Simulation summary

| crystal | symmetry | case | functional | remark | result |
|---|---|---|---|---|---|
| polar orthorhombic (Pca21) Hf0.5Zr0.5O2 with Ca on 6.25% of the cation sites and compensating vacancies on 3.12% of the O sites | - | (001) film at +2% biaxial strain, one quasi-random Hf15Zr15Ca2O62 cell, single domain, axis 1 the long one and 3 along the polarization as counted from fluorite | DFT (PBEsol) | not checked against measurements | out-of-plane d33,f of a substrate-clamped film -5.12 pm/V |
| amorphous Ti37Al27C36 with one added Zr atom | - | optimized from starting points in the largest free-volume pockets, avg. over sites | DFT (r2SCAN) | this method missed its lab check; a learned potential made the glass; the glass settled further at some sites; single hops understate the barrier to diffusion | minimum single-hop barrier 1.51 eV; saddle-point energy of the lowest-barrier hop relative to bulk Zr 0.63 eV |
| surface reaction IrCl(CO)3* + AlI3* ⟶ Ir(CO)3* + AlClI3* on the Al/Ir-terminated IrAl(110) slab | - | - | rev-vdW-DF2 | this method puts whole depositions too far uphill; a bond is so stretched that an adsorbate may be little more than its pieces | ΔE of reaction with adsorbates at infinite separation -0.84 eV |
| amorphous HfO2 with 6.7 OH/nm² | - | reaction [C4H10O3P]H* + HfCl4 → [C4H10O3P]HfCl3* + HCl at a full inhibitor layer of butylphosphonic acid (bound by BuPO3H2 + OH* → PC4H10O3* + H2O; 3.3 per nm²), A = 1.19 nm² per cell | r2SCAN+rVV10 | an unconfirmed saddle; one patch of a glass that a learned potential made | interatomic distance between the reacting hydrogen and chlorine atoms at the transition state 1.44 Å; interatomic distance between the reacting hafnium and oxygen atoms at the transition state 2.20 Å; interatomic distance between the reacting oxygen and hydrogen atoms at the transition state 1.38 Å; interatomic distance between the reacting hafnium and chlorine atoms at the transition state 2.71 Å |
| gaseous SiHF2Br | - | name: bromodifluorosilane | r2SCAN-D4//ωB97X-D3(BJ) | - | adiabatic ionisation energy 11.15 eV |
| Hf0.5Zr0.5O2 (Pca2₁) doped with C at 12.5% of the cation sublattice | - | zero stress, one Hf14Zr14C4O64 special quasirandom structure (SQS) | r2SCAN+rVV10 | not checked against measurements; uncertain, as one strain is very soft | Hill average of the bulk modulus, KH 173 GPa; shear modulus (Voigt–Reuss–Hill average) 77 GPa |
| a-Si3N4 with 4.3 NH2/nm² and 4.3 NH/nm² | - | HfI4 adsorbed on a full inhibitor layer of butanal (bound by butanal → C4H8O*; 0.9 per nm²), A = 1.16 nm² per cell | optB88-vdW//r2SCAN+rVV10 | not checked against measurements; one patch of a glass that a learned potential made; the slab has a lower form | molecular E_ads, negative for exothermic adsorption -1.73 eV |
| elemental ruthenium | P63/mmc | at a constant hydrostatic pressure of 8 GPa | DFT (PBEsol) | - | length of lattice vector a 2.671 Å; c-axis lattice parameter 4.219 Å |
| Cl2 + Ge(OH)2(GeH3)2 reaction yielding GeH3Cl + GeCl(OH)2(GeH3) in water | - | undissociated species, c = 1 mol/L, pure H2O as implicit solvent only | PBE0-D3(BJ)/SMD//B3LYP-D4 | checked against only a few measurements | free-energy change ΔG from reactants to products at 25 °C -313.7 kJ/mol |
| O adsorbed on clean Rh(100), coverage 10.5 nm⁻² | - | surface area of 1.15 nm² per cell | r2SCAN+rVV10 | a rebuilt layer, which a real surface needn't reach; its electronic state is in doubt | Q_Bader (mean) of added O bound to 3 Rh -0.76 e; mean length of the O-Rh bonds formed by added O with Rh coordination number 3 1.981 Å |
| bare α-Al2O3(0001) | - | reaction Al* + TiF4(g) → [1 Ti in Al's place, with 1 F adsorbed]* + AlF3(g) at a top Al atom (originally bonded to 3 O), 1.37 nm² cell | r2SCAN+rVV10 | not checked against measurements | calculated reaction energy of the conversion reaction -0.56 eV |
| fcc Cu (bottom) / fcc Al (top) interface on (111) planes | - | stacking from bottom to top, 9:7 coincidence cell, strain ≤ 0.7%, close-packed rows rotated by 19° from one crystal to the next | RPBE | the same calculation in r2SCAN missed its lab check; an idealized interface | interfacial work of adhesion, Al overlayer on Cu 1.96 J/m2 |